Computed values

When Mo_3/CH3–Si(111) (one CH3 on each top-layer Si atom) is calculated with r²SCAN+rVV10 (remark: this method missed its lab check; reactions weren't searched for, so a lower one may exist), the energy of a form that breaks surface bonds, relative to the lowest intact form is -2.14 eV. We ran r²SCAN+rVV10 on an Rh_5 cluster adsorbed on the α-cristobalite SiO2(101) surface at a coverage of 4.9 single silanols/nm² (remark: this method missed its lab check; reactions weren't searched for, so a lower one may exist) and found that its energy of a form that breaks surface bonds, relative to the lowest intact form is -1.20 eV. We ran r²SCAN+rVV10 on a 4-atom Mo cluster on TiN(111) terminated by a complete NH layer at the positions of the next N layer (remark: an idealized termination; this method missed its lab check; reactions weren't searched for, so a lower one may exist) and found that its energy of a form that breaks surface bonds, relative to the lowest intact form is -1.66 eV.